First-principles data

Task: estimate the DD-r2SCAN result for the (v_C + v_C) complex in 4H-carborundum (C(h) and C(k) sites, total magnetization 1 μ_B (q = +3) and 0 μ_B (q = +2)) (remark: the pair isn't bound at some charges; such values missed their lab check).
Answer: structural relaxation energy of the q = +3 state from the atomic positions of the q = +2 state 0.65 eV and structural relaxation energy of the q = +2 state from the atomic positions of the q = +3 state 0.64 eV

Q: What does DD-r2SCAN give for the (Fᵢ + Hᵢ) complex in low quartz (silicon(IV) oxide) (μ_tot(q = +1) = 1 μB, μ_tot(q = 0) = 0 μB, q = 0 in a metastable atomic configuration) (remark: such values missed their lab check)?
A: The structural relaxation energy of the q = +1 state from the atomic positions of the q = 0 state is 1.92 eV, the Huang–Rhys factor in charge state +1, starting from the geometry of charge state 0 is 34, the effective vibrational energy ħΩ of the charge +1 state along the +1/0 configuration coordinate is 51 meV, the structural relaxation energy of the q = 0 state from the atomic positions of the q = +1 state is 2.20 eV, the Huang–Rhys factor in charge state 0, starting from the geometry of charge state +1 is 34 and the effective vibrational energy ħΩ of the charge 0 state along the +1/0 configuration coordinate is 59 meV.

Q: What does r²SCAN give for the Ta_Hf defect in monoclinic hafnium(IV) oxide (spin state with total moment 1 μB for defect charge 0 and 2 μB for defect charge -1) (remark: such values missed their lab check)?
A: The structural relaxation energy of the q = 0 state from the atomic positions of the q = -1 state is 0.73 eV, the Huang–Rhys factor in charge state 0, starting from the geometry of charge state -1 is 14, the effective vibrational energy ħΩ of the charge 0 state along the 0/-1 configuration coordinate is 42 meV and the effective vibrational energy ħΩ of the charge -1 state along the 0/-1 configuration coordinate is 39 meV.

Task: estimate the DD-r2SCAN result for interstitial Ir in beta-Si3N4 (P63/m) (net spin 0 μB at charge -1 and 1 μB at charge -2) (remark: one charge is never the lowest (negative U); such values missed their lab check).
Answer: structural relaxation energy of the q = -1 state from the atomic positions of the q = -2 state 1.63 eV, Huang–Rhys factor in charge state -1, starting from the geometry of charge state -2 75, effective vibrational energy ħΩ of the charge -1 state along the -1/-2 configuration coordinate 19 meV, structural relaxation energy of the q = -2 state from the atomic positions of the q = -1 state 1.60 eV, Huang–Rhys factor in charge state -2, starting from the geometry of charge state -1 73 and effective vibrational energy ħΩ of the charge -2 state along the -1/-2 configuration coordinate 19 meV

Q: What does r²SCAN give for the (B_Ga + v_Ga) complex in α-gallium mononitride (μ_tot(q = 0) = 3 μB, μ_tot(q = -1) = 2 μB, q = -1 in a metastable atomic configuration) (remark: the spin is unsure; such values missed their lab check)?
A: The structural relaxation energy of the q = 0 state from the atomic positions of the q = -1 state is 0.37 eV, the Huang–Rhys factor in charge state 0, starting from the geometry of charge state -1 is 9.2, the effective vibrational energy ħΩ of the charge 0 state along the 0/-1 configuration coordinate is 30 meV, the structural relaxation energy of the q = -1 state from the atomic positions of the q = 0 state is 0.34 eV, the Huang–Rhys factor in charge state -1, starting from the geometry of charge state 0 is 7.2 and the effective vibrational energy ħΩ of the charge -1 state along the 0/-1 configuration coordinate is 35 meV.

Task: estimate the HSE06 result for the (v_Si + Hᵢ) complex in diamond cubic elemental silicon (spin state with total moment 1 μB for defect charge 0 and 2 μB for defect charge -1) (remark: the spin is unsure; such values missed their lab check).
Answer: structural relaxation energy of the q = 0 state from the atomic positions of the q = -1 state 0.22 eV, Huang–Rhys factor in charge state 0, starting from the geometry of charge state -1 16, effective vibrational energy ħΩ of the charge 0 state along the 0/-1 configuration coordinate 14 meV, structural relaxation energy of the q = -1 state from the atomic positions of the q = 0 state 0.25 eV, Huang–Rhys factor in charge state -1, starting from the geometry of charge state 0 18 and effective vibrational energy ħΩ of the charge -1 state along the 0/-1 configuration coordinate 14 meV

Q: What does DD-r2SCAN give for the Co_Ga defect in indium gallium zinc oxide (P2/m, no. 10) (ordered-cation model, N↑ − N↓ equivalent to 4 μB at q = 0 and 3 μB at q = -1) (remark: such values missed their lab check)?
A: The structural relaxation energy of the q = 0 state from the atomic positions of the q = -1 state is 1.12 eV, the Huang–Rhys factor in charge state 0, starting from the geometry of charge state -1 is 26, the effective vibrational energy ħΩ of the charge 0 state along the 0/-1 configuration coordinate is 38 meV, the structural relaxation energy of the q = -1 state from the atomic positions of the q = 0 state is 1.12 eV, the Huang–Rhys factor in charge state -1, starting from the geometry of charge state 0 is 28 and the effective vibrational energy ħΩ of the charge -1 state along the 0/-1 configuration coordinate is 35 meV.

Q: What does HISS give for a vacancy of O in wurtzite ZnO (P63mc) (net spin 0 μB at charge +2 and 1 μB at charge +1) (remark: one charge is never the lowest (negative U); such values missed their lab check)?
A: The structural relaxation energy of the q = +2 state from the atomic positions of the q = +1 state is 1.32 eV, the Huang–Rhys factor in charge state +2, starting from the geometry of charge state +1 is 74, the effective vibrational energy ħΩ of the charge +2 state along the +2/+1 configuration coordinate is 16 meV, the effective vibrational energy ħΩ of the charge +1 state along the +2/+1 configuration coordinate is 17 meV and the PL band width W(0 K) for hole capture by the +1 state is 0.43 eV.